- La2SiO5 in C2/c, interstitial H: DD-RSH-CAM (+/−) level relative to the valence band maximum 4.83 eV, (+/−) level's depth below the conduction band minimum 2.46 eV
- In0.633Sc0.367N in P63mc, random alloy: DFT-HSE06 calculated band gap with SOC 2.18 eV
- In3GaO6 in Ia-3, H interstitial defect: DD-RSH-CAM (+/0) level relative to the valence band maximum 3.80 eV, (+/0) level's depth below the conduction band minimum 0.02 eV
- HfRh0.5Co0.5 in Pm-3m, chemically disordered alloy: DFT-r2SCAN volume per atom 17 Å3/atom
- 2H-AlN, substitutional Si impurity at the Al site adjacent to a substitutional Ge impurity at the Al site: DFT-r2SCAN (2+/0) level relative to the valence band maximum 3.47 eV, (0/2−) level relative to the valence band maximum 4.80 eV
- (001)-oriented ScAlO3 perovskite surface, top layer O, then 2 O and Sc, from the bulk band edges: DFT-HSE06 VBM depth below vacuum 7.3 eV
- Bi4Se3S3 in Pmc2_1, substitutional F impurity at the S site, 2b position, fractional coordinates 0.5, 0.45, 0.27: r2SCAN+rVV10 with HSE06 band edges (+/−) level relative to the valence band maximum 1.54 eV, (+/−) level's depth below the conduction band minimum 0.15 eV
- MoSeS in P-6m2, H interstitial defect, optimal growth conditions for forming the defect: r2SCAN+rVV10 with HSE06 band edges formation energy at the VBM for charge state +1 0.74 eV, formation energy at the VBM for charge state 0 1.67 eV